Computed values

| Compound | Space group | Case | Method | Remark | Result |
|---|---|---|---|---|---|
| hydroxylated α-cristobalite SiO2(101) (single silanols, 4.9 OH/nm²) | - | reaction O-H* + Ta(OMe)5 → O-Ta(OMe)4* + MeOH (first ligand exchange), cell area 1.63 nm² | r2SCAN+rVV10 | - | equilibrium length of the product's newly created Ta-O bond 1.94 Å |
| the gas-phase dissociative ionization e⁻ + CrCp(OH) → Cr(OH)⁺ + Cp + 2 e⁻ | - | - | B2GP-PLYP-D3(BJ)//ωB97X-D3(BJ) | not checked against measurements | thermodynamic threshold (T = 0 K) 10.86 eV |
| RuSi | Pm-3m, No. 221 | diffusion of interstitial Mo | PBEsol on r2SCAN geometries | not checked against measurements | energy of the true interstitial relative to the lowest-energy configuration, in which it occupies a host site 0.83 eV |
| free-standing TiO2(110) (α-PbO2-type parent phase, Pbcn, No. 60, thickness of 4 cation layers) | - | indexed with a = 4.5 Å, b = 5.5 Å, c = 4.9 Å, coverage of 3 H2O per 35 Å² on each surface | one-shot HSE06 on r2SCAN+rVV10 orbitals and geometries | this method missed its lab check; some molecules are loosely bound and turn easily; sensitive to the arrangement of H; the k-mesh can miss a band edge | ionization energy from the bulk VBM at the surface with the higher vacuum level 7.91 eV; bulk-referenced IP of the surface with the lower vacuum energy 7.51 eV |
| bare MgO(100) surface | - | one impact of a neutral 50 eV Ar atom, perpendicular impact 0.1 Å from the topmost atom (O), trajectory 0.09 Å from O at the top and 0.10 Å from Mg at −2.1 Å relative to the top, substrate T = 0 K, depth referenced to the highest host atom, negative values above it | r2SCAN molecular dynamics | one trajectory, not a mean | projectile kinetic energy Ek at time 0.8 fs 50.03 eV; projectile kinetic energy Ek at time 5 fs 49.92 eV; projectile kinetic energy Ek at time 9.2 fs 48.73 eV; projectile kinetic energy Ek at time 13.5 fs 41.22 eV; projectile kinetic energy Ek at time 18.6 fs 22.73 eV; projectile kinetic energy Ek at time 27.3 fs 6.01 eV |
| the reaction Mo(NH)I3* → MoNI3* + H* on Mo/N-terminated β-Mo2N(001) | - | - | rev-vdW-DF2 | this method missed its lab check; the program warned about an electronic state; further bonds break past the saddle | Ea from the adsorbed reactant 1.02 eV |
| decomposition of Al(CH3)2Cl* to Al(CH3)2* + Cl* over Al/Ir-terminated IrAl(110) in the presence of coadsorbed PF3 (2.9 nm⁻²) | - | supercell area of 1.02 nm² | r2SCAN+rVV10//rev-vdW-DF2 | the same calculation in rev-vdW-DF2 missed its lab check on clean surfaces' barriers; no saddle was found on the path | apparent activation energy along the proposed path, relative to the reactant in the gas phase -1.55 eV |
| cubic Sc2O3 | Ia-3, No. 206 | pair made of a N dopant on an O site and a Zr dopant on a Sc site, charge 0, on the Sc site with 6 O at 2.08 to 2.16 Å, atom: Zr with 1 N at 2.02 Å and 5 O at 2.09 to 2.19 Å, part of the defect | r2SCAN ΔSCF | such values missed their lab check, which had only other elements | ΔEB(Zr 3d) relative to Zr_Sc (q = +1) -1.02 eV; Zr 3d initial-state CLS vs. Zr_Sc (q = +1) -0.84 eV; final-state component of the Zr 3d CLS (vs. Zr_Sc with q = +1) -0.18 eV |